Simulation summary

With r2SCAN, from the Fermi surface, we obtain for Zn2SiAs3 [Imm2, No. 44] a mean plasma energy ħω_p of 3.35 eV.
Calculations on TlSbO2 [P2/c, No. 13] with r2SCAN meta-GGA yield a shear modulus of 13 GPa and a Young's modulus E of 32 GPa.